Calculated properties

monoclinic tungstia (#14), Ir-on-W substitution (site 2 of 2), 1 of 8 replaced by DFT (LDA) (remark: doubtful: the moment doesn't fit the electron count, so bands are partly filled on this k-mesh) -> net μ_spin per cell 2.334 μ_B, maximum local spin moment 0.895 μ_B
Sr3Ga2Sn3 (P21/m), In substituting for Sn (9-fold site), 1 in 12 by r²SCAN+rVV10 -> calculated HOMO-LUMO gap 0.000 eV
Mg₃SiS (#74) by revTPSS -> calculated bandgap 0.00 eV
AgIn₅S₄Se₄ (#111), neutral S antisite on the Se site, 28-site supercell, all Δμ = 0 relative to the elemental phases by r²SCAN+D3(BJ)-ATM -> formation enthalpy -0.18 eV
Ni₂CuAl₄ (#38), (010)-oriented surface, 4.1-Å-thick slab by DFT (r2SCAN) -> work function 4.30 eV
Ca₂Au₂PSb (#156), (11-20)-oriented surface, 4.4-Å-thick slab by DFT (PBEsol) -> E_surf 0.76 J/m2
monoclinic scandium sesquioxide, Pt-on-Sc substitution (site 3 of 3), 1 of 12 replaced by TASK -> net μ_spin per cell 1 μ_B, maximum local spin moment 0.621 μ_B
La₂PtSi₂ (#12) by DFT (PBEsol) -> electronic density of states near the Fermi level (within about 0.2 eV) 0.587 states/eV per atom, GH 41.40 GPa, polycrystalline Young's modulus (Hill) 106.1 GPa, Poisson's ratio (Hill) 0.281, longitudinal sound velocity vl (polycrystalline) 4.195 km/s, vt (polycrystal) 2.314 km/s
Ca2RhAl3 (R-3m), La substituting for Ca, 1 in 8 by r²SCAN+SOC -> electronic density of states near the Fermi level (within about 0.4 eV) 0.488 states/eV per atom
Ta5B2Ge (I4/mcm), Al substituting for B, 12.5% Al by DFT (r2SCAN) -> electronic density of states near the Fermi level (within about 0.4 eV) 0.331 states/eV per atom
CaZnAl (#44), (100)-oriented surface, 9.0-Å-thick slab by SevenNet-l3i5 (machine-learned potential) -> E_surf 0.71 J/m2
Ti₃WAl₂C₂ (#156) by DFT (PBEsol) -> K0 167 GPa
NbRhCu₄ (#216), Fe-on-Rh substitution, 1 of 4 replaced by DFT (r2SCAN) -> electronic density of states near the Fermi level (within about 0.4 eV) 0.481 states/eV per atom, spin polarization near EF -14.39 %, net μ_spin per cell 0.957 μ_B, maximum local spin moment 2.758 μ_B
NiGeO₃ (#148) by DFT (r2SCAN) -> maximum local spin moment 1.683 μ_B
VCo₈ (#139), (110)-oriented surface, 5.2-Å-thick slab by DFT (r2SCAN) (remark: doubtful) -> net spin moment 1.39 μB per atom
Ti₆MoCu (#139), neutral Mo-site vacancy, periodic cell with 32 atoms by DFT (PBEsol) -> electronic density of states near the Fermi level (within about 0.4 eV) 1.315 states/eV per atom
Hg2Zn2SeTe3 (R3m), P substituting for Se, 1 in 4 by DFT (r2SCAN) -> substitution energy 1.40 eV
ScAgSe₂ (#19) by hybrid DFT (HSE06) -> calculated lowest direct bandgap 1.729 eV
Cs3AuGe4 (Pmmn), (100) surface, 17.8 Å film by SevenNet-0 (machine-learned potential) -> E_surf 0.10 J/m2
Ca2Rh3Zn (R-3m), Ga substituting for Zn, 1 in 4 by hybrid DFT (HSE06) -> substitution energy -0.95 eV
Y3Sc7 (C2/m) by BEEF-vdW -> electronic density of states near the Fermi level (within about 0.2 eV) 1.936 states/eV per atom
La2CN3Cl (Cmmm), neutral La vacancy (6-fold site), 28-atom cell, from the pure elements by hybrid DFT (HSE06) -> formation enthalpy 6.73 eV
HfSiC₂ (#26), neutral Si antisite on the Hf site, 32-site supercell, all Δμ = 0 relative to the elemental phases by DFT (PBEsol) -> formation enthalpy 1.13 eV
Li₂TeI₆ (#148), nanosheet, number of layers: 1 by PBEsol+D3(BJ) (remark: doubtful) -> electron effective mass m* 0.56 m_0